{"compound": "HgBi₂ intermetallic", "space_group": "C2/c, #15", "method": "r²SCAN+rVV10", "Fermi-level density of states g(E_F) in the presence of SOC [per eV per atom]": 0.41}
{"compound": "Y4Te3", "space_group": "I-43d", "method": "r²SCAN+rVV10", "Fermi-level density of states g(E_F) in the presence of SOC [per eV per atom]": 0.26}
{"compound": "scandium titanium tantalum nitride (Sc₂TiTaN₄)", "space_group": "P2/m, #10", "method": "DFT-r2SCAN", "Fermi-level density of states g(E_F) in the presence of SOC [per eV per atom]": 0.34, "E_coh (SOC) [eV/atom]": 6.82}
{"compound": "Mg₈PdAu₂ intermetallic", "space_group": "C2/m, #12", "method": "DFT-r2SCAN", "Fermi-level density of states g(E_F) in the presence of SOC [per eV per atom]": 0.32}
{"compound": "Mg₃Pt₃CuZn₂ intermetallic", "space_group": "P6̄2m, #189", "method": "DFT-r2SCAN", "Fermi-level density of states g(E_F) in the presence of SOC [per eV per atom]": 0.27, "E_coh (SOC) [eV/atom]": 3.61}
{"compound": "In₂Cu₂Ni₂ZrHf", "space_group": "P4̄m2, #115", "method": "DFT-r2SCAN", "Fermi-level density of states g(E_F) in the presence of SOC [per eV per atom]": 0.38}
{"compound": "potassium protactinium plutonium selenide (K₃Pa₃PuSe₈)", "space_group": "R3̄m, #166", "method": "r²SCAN+rVV10", "Fermi-level density of states g(E_F) in the presence of SOC [per eV per atom]": 0.67}
{"compound": "Ba₃Sr₃Au₄ intermetallic", "space_group": "Amm2, #38", "method": "DFT-r2SCAN", "Fermi-level density of states g(E_F) in the presence of SOC [per eV per atom]": 0.74}
{"compound": "Hf3Co2", "space_group": "C2/m", "method": "DFT-r2SCAN", "Fermi-level density of states g(E_F) in the presence of SOC [per eV per atom]": 0.70, "E_coh (SOC) [eV/atom]": 5.71}
{"compound": "SrAgAu", "space_group": "Pnma", "method": "DFT-r2SCAN", "Fermi-level density of states g(E_F) in the presence of SOC [per eV per atom]": 0.31}
{"compound": "yttrium bismuth selenide (Y₄BiSe₃)", "space_group": "Cmmm, #65", "method": "r²SCAN+rVV10", "Fermi-level density of states g(E_F) in the presence of SOC [per eV per atom]": 0.41}
{"compound": "Sc₅HfRh₆ intermetallic", "space_group": "Cmmm, #65", "method": "DFT-r2SCAN", "Fermi-level density of states g(E_F) in the presence of SOC [per eV per atom]": 0.49, "E_coh (SOC) [eV/atom]": 5.85}